Computed values

a La₀.₆P₀.₄O₁.₉/4H-SiC gate stack was studied in dielectric-dependent PBE0 (remark: a learned potential made the glass), where its theoretical band-gap energy of the gate insulator equals 7.24 eV.
MgI₂ (0001) deposited on SrZn₂As₂ (0001), fit 2 was studied in r²SCAN+rVV10 with HSE06 band edges, where its band offset VBM(MgI₂) − VBM(SrZn₂As₂) equals -2.35 eV and its band offset CBM(MgI₂) − CBM(SrZn₂As₂) equals 0.704 eV.